Simulation summary

Calculations on Y6As2P3S (space group C2/m) with r²SCAN (remark: metallic, and in good metals electrons carry most of the heat) yield a Pugh's ductility index (B/G) of 1.41, a v_l of 5.99 km s⁻¹, a shear-wave speed c_s of 3.61 km s⁻¹, an average sound speed v_avg of 4.00 km s⁻¹, a Debye temp. of 417 K and a theoretical minimum κ_L of 0.90 W m⁻¹ K⁻¹.

Calculations on Hf4C2SbS (space group P-6m2) with r²SCAN (remark: metallic, and in good metals electrons carry most of the heat) yield a Pugh's ductility index (B/G) of 1.87, a v_l of 4.98 km s⁻¹, a shear-wave speed c_s of 2.79 km s⁻¹, an average sound speed v_avg of 3.10 km s⁻¹, a Debye temp. of 366 K and a theoretical minimum κ_L of 0.92 W m⁻¹ K⁻¹.

Calculations on InBaSb (space group Pnma) with r2SCAN+rVV10 (remark: metallic, and in good metals electrons carry most of the heat) yield a Pugh's ductility index (B/G) of 1.77, a v_l of 3.16 km s⁻¹, a shear-wave speed c_s of 1.79 km s⁻¹, an average sound speed v_avg of 1.99 km s⁻¹, a Debye temp. of 179 K and a theoretical minimum κ_L of 0.34 W m⁻¹ K⁻¹.

With r2SCAN+rVV10, we obtain for IrCl4F6 (space group P21/c) a Pugh's ductility index (B/G) of 2.31, a v_l of 2.31 km s⁻¹, a shear-wave speed c_s of 1.21 km s⁻¹, an average sound speed v_avg of 1.35 km s⁻¹, a Debye temp. of 153 K and a theoretical minimum κ_L of 0.38 W m⁻¹ K⁻¹.

With r2SCAN+U, we obtain for MgFe2Cr3O8 (space group Cm) a Pugh's ductility index (B/G) of 2.67, a v_l of 7.70 km s⁻¹, a shear-wave speed c_s of 3.85 km s⁻¹, an average sound speed v_avg of 4.32 km s⁻¹, a Debye temp. of 585 K and a theoretical minimum κ_L of 1.8 W m⁻¹ K⁻¹.

With r²SCAN, we obtain for LaZnBiO (space group P4/nmm) a Pugh's ductility index (B/G) of 3.54, a v_l of 3.25 km s⁻¹, a shear-wave speed c_s of 1.47 km s⁻¹, an average sound speed v_avg of 1.66 km s⁻¹, a Debye temp. of 175 K and a theoretical minimum κ_L of 0.43 W m⁻¹ K⁻¹.

With r²SCAN, we obtain for LiHoW2O8 (space group P2/c) a Pugh's ductility index (B/G) of 2.51, a v_l of 4.32 km s⁻¹, a shear-wave speed c_s of 2.20 km s⁻¹, an average sound speed v_avg of 2.47 km s⁻¹, a Debye temp. of 321 K and a theoretical minimum κ_L of 0.93 W m⁻¹ K⁻¹.

With r2SCAN+rVV10, we obtain for C21H30AuF6Sb (space group R3) a Pugh's ductility index (B/G) of 3.94, a v_l of 2.86 km s⁻¹, a shear-wave speed c_s of 1.24 km s⁻¹, an average sound speed v_avg of 1.41 km s⁻¹, a Debye temp. of 204 K and a theoretical minimum κ_L of 0.71 W m⁻¹ K⁻¹.

Calculations on TiSmGe (space group I4/mmm) with r²SCAN (remark: metallic, and in good metals electrons carry most of the heat) yield a Pugh's ductility index (B/G) of 1.57, a v_l of 4.84 km s⁻¹, a shear-wave speed c_s of 2.84 km s⁻¹, an average sound speed v_avg of 3.15 km s⁻¹, a Debye temp. of 334 K and a theoretical minimum κ_L of 0.74 W m⁻¹ K⁻¹.

With r²SCAN, we obtain for SrSeO4 (space group Cmce) a Pugh's ductility index (B/G) of 2.73, a v_l of 4.64 km s⁻¹, a shear-wave speed c_s of 2.30 km s⁻¹, an average sound speed v_avg of 2.58 km s⁻¹, a Debye temp. of 307 K and a theoretical minimum κ_L of 0.82 W m⁻¹ K⁻¹.

Calculations on La2O2(O2) (space group Amm2) with r²SCAN yield a Pugh's ductility index (B/G) of 2.16, a v_l of 5.23 km s⁻¹, a shear-wave speed c_s of 2.80 km s⁻¹, an average sound speed v_avg of 3.13 km s⁻¹, a Debye temp. of 373 K and a theoretical minimum κ_L of 0.97 W m⁻¹ K⁻¹.

Calculations on ordered Cd0.5Zn0.5S (space group Pna21) with r²SCAN yield a Pugh's ductility index (B/G) of 2.81, a v_l of 4.74 km s⁻¹, a shear-wave speed c_s of 2.33 km s⁻¹, an average sound speed v_avg of 2.61 km s⁻¹, a Debye temp. of 277 K and a theoretical minimum κ_L of 0.66 W m⁻¹ K⁻¹.

Calculations on ordered Mg0.5Zn0.5Ag3 (space group P-6m2) with r²SCAN (remark: metallic, and in good metals electrons carry most of the heat) yield a Pugh's ductility index (B/G) of 3.47, a v_l of 3.83 km s⁻¹, a shear-wave speed c_s of 1.75 km s⁻¹, an average sound speed v_avg of 1.97 km s⁻¹, a Debye temp. of 228 K and a theoretical minimum κ_L of 0.62 W m⁻¹ K⁻¹.

With r²SCAN, we obtain for W3ZnK4O12 (space group P-1) a Pugh's ductility index (B/G) of 2.21, a v_l of 3.30 km s⁻¹, a shear-wave speed c_s of 1.75 km s⁻¹, an average sound speed v_avg of 1.96 km s⁻¹, a Debye temp. of 224 K and a theoretical minimum κ_L of 0.56 W m⁻¹ K⁻¹.

Calculations on Ba2GeO4 (space group P21/m) with r²SCAN yield a Pugh's ductility index (B/G) of 2.75, a v_l of 3.73 km s⁻¹, a shear-wave speed c_s of 1.85 km s⁻¹, an average sound speed v_avg of 2.07 km s⁻¹, a Debye temp. of 235 K and a theoretical minimum κ_L of 0.60 W m⁻¹ K⁻¹.

With r2SCAN+rVV10, we obtain for WAg2S4 (space group P-42m) a Pugh's ductility index (B/G) of 1.99, a v_l of 2.66 km s⁻¹, a shear-wave speed c_s of 1.46 km s⁻¹, an average sound speed v_avg of 1.62 km s⁻¹, a Debye temp. of 163 K and a theoretical minimum κ_L of 0.35 W m⁻¹ K⁻¹.

With r²SCAN, we obtain for ErSF (space group P4/nmm) a Pugh's ductility index (B/G) of 1.85, a v_l of 5.20 km s⁻¹, a shear-wave speed c_s of 2.92 km s⁻¹, an average sound speed v_avg of 3.25 km s⁻¹, a Debye temp. of 387 K and a theoretical minimum κ_L of 0.98 W m⁻¹ K⁻¹.

Calculations on Ru6LaCaB4 (space group Pmmm) with r²SCAN (remark: metallic, and in good metals electrons carry most of the heat) yield a Pugh's ductility index (B/G) of 2.31, a v_l of 6.30 km s⁻¹, a shear-wave speed c_s of 3.30 km s⁻¹, an average sound speed v_avg of 3.69 km s⁻¹, a Debye temp. of 464 K and a theoretical minimum κ_L of 1.3 W m⁻¹ K⁻¹.

With r²SCAN, we obtain for AgAu9In2 (space group P4/mmm) (remark: metallic, and in good metals electrons carry most of the heat) a Pugh's ductility index (B/G) of 8.97, a v_l of 3.06 km s⁻¹, a shear-wave speed c_s of 0.95 km s⁻¹, an average sound speed v_avg of 1.09 km s⁻¹, a Debye temp. of 123 K and a theoretical minimum κ_L of 0.40 W m⁻¹ K⁻¹.

Calculations on LaZr2Zn9 (space group R-3m) with r²SCAN (remark: metallic, and in good metals electrons carry most of the heat) yield a Pugh's ductility index (B/G) of 1.74, a v_l of 4.82 km s⁻¹, a shear-wave speed c_s of 2.75 km s⁻¹, an average sound speed v_avg of 3.06 km s⁻¹, a Debye temp. of 353 K and a theoretical minimum κ_L of 0.87 W m⁻¹ K⁻¹.

With r²SCAN, we obtain for In5Ca4 (space group P63/mmc) (remark: metallic, and in good metals electrons carry most of the heat) a Pugh's ductility index (B/G) of 2.44, a v_l of 3.49 km s⁻¹, a shear-wave speed c_s of 1.80 km s⁻¹, an average sound speed v_avg of 2.01 km s⁻¹, a Debye temp. of 193 K and a theoretical minimum κ_L of 0.41 W m⁻¹ K⁻¹.

Calculations on C8H13NO5S (space group Cmc21) with r2SCAN+rVV10 yield a Pugh's ductility index (B/G) of 2.51, a v_l of 3.65 km s⁻¹, a shear-wave speed c_s of 1.86 km s⁻¹, an average sound speed v_avg of 2.09 km s⁻¹, a Debye temp. of 300 K and a theoretical minimum κ_L of 0.96 W m⁻¹ K⁻¹.

With r²SCAN, we obtain for Al5Ba4 (space group P63/mmc) (remark: metallic, and in good metals electrons carry most of the heat) a Pugh's ductility index (B/G) of 1.31, a v_l of 3.88 km s⁻¹, a shear-wave speed c_s of 2.39 km s⁻¹, an average sound speed v_avg of 2.63 km s⁻¹, a Debye temp. of 247 K and a theoretical minimum κ_L of 0.48 W m⁻¹ K⁻¹.

With r²SCAN, we obtain for MgRu2Ge2 (space group P4/mbm) (remark: metallic, and in good metals electrons carry most of the heat) a Pugh's ductility index (B/G) of 3.10, a v_l of 5.50 km s⁻¹, a shear-wave speed c_s of 2.61 km s⁻¹, an average sound speed v_avg of 2.94 km s⁻¹, a Debye temp. of 356 K and a theoretical minimum κ_L of 0.99 W m⁻¹ K⁻¹.

With r²SCAN, we obtain for Al2ScY2 (space group P4/mbm) (remark: metallic, and in good metals electrons carry most of the heat) a Pugh's ductility index (B/G) of 1.52, a v_l of 5.83 km s⁻¹, a shear-wave speed c_s of 3.45 km s⁻¹, an average sound speed v_avg of 3.82 km s⁻¹, a Debye temp. of 388 K and a theoretical minimum κ_L of 0.82 W m⁻¹ K⁻¹.

With r²SCAN, we obtain for La2Co3IrP4 (space group P-4m2) (remark: metallic, and in good metals electrons carry most of the heat) a Pugh's ductility index (B/G) of 1.79, a v_l of 5.66 km s⁻¹, a shear-wave speed c_s of 3.20 km s⁻¹, an average sound speed v_avg of 3.56 km s⁻¹, a Debye temp. of 425 K and a theoretical minimum κ_L of 1.1 W m⁻¹ K⁻¹.

With r²SCAN, we obtain for InNi8La3 (space group R3m) (remark: metallic, and in good metals electrons carry most of the heat) a Pugh's ductility index (B/G) of 3.33, a v_l of 4.30 km s⁻¹, a shear-wave speed c_s of 1.99 km s⁻¹, an average sound speed v_avg of 2.24 km s⁻¹, a Debye temp. of 267 K and a theoretical minimum κ_L of 0.74 W m⁻¹ K⁻¹.

With r²SCAN, we obtain for Zr5Fe2Pd (space group I4/mcm) (remark: metallic, and in good metals electrons carry most of the heat) a Pugh's ductility index (B/G) of 4.14, a v_l of 4.44 km s⁻¹, a shear-wave speed c_s of 1.90 km s⁻¹, an average sound speed v_avg of 2.14 km s⁻¹, a Debye temp. of 240 K and a theoretical minimum κ_L of 0.64 W m⁻¹ K⁻¹.

With r²SCAN, we obtain for RuY6S4 (space group Cmcm) (remark: metallic, and in good metals electrons carry most of the heat) a Pugh's ductility index (B/G) of 1.85, a v_l of 5.35 km s⁻¹, a shear-wave speed c_s of 3.00 km s⁻¹, an average sound speed v_avg of 3.33 km s⁻¹, a Debye temp. of 351 K and a theoretical minimum κ_L of 0.79 W m⁻¹ K⁻¹.

Calculations on Al2Y3Ge4 (space group C2/m) with r²SCAN (remark: metallic, and in good metals electrons carry most of the heat) yield a Pugh's ductility index (B/G) of 1.56, a v_l of 5.30 km s⁻¹, a shear-wave speed c_s of 3.12 km s⁻¹, an average sound speed v_avg of 3.45 km s⁻¹, a Debye temp. of 369 K and a theoretical minimum κ_L of 0.83 W m⁻¹ K⁻¹.

With r²SCAN, we obtain for Pt8Fe2Ti (space group C2/m) (remark: metallic, and in good metals electrons carry most of the heat) a Pugh's ductility index (B/G) of 2.90, a v_l of 4.44 km s⁻¹, a shear-wave speed c_s of 2.16 km s⁻¹, an average sound speed v_avg of 2.42 km s⁻¹, a Debye temp. of 294 K and a theoretical minimum κ_L of 0.81 W m⁻¹ K⁻¹.

With r²SCAN, we obtain for Au4Pd3Mg2 (space group C2/m) (remark: metallic, and in good metals electrons carry most of the heat) a Pugh's ductility index (B/G) of 3.42, a v_l of 3.84 km s⁻¹, a shear-wave speed c_s of 1.76 km s⁻¹, an average sound speed v_avg of 1.98 km s⁻¹, a Debye temp. of 233 K and a theoretical minimum κ_L of 0.64 W m⁻¹ K⁻¹.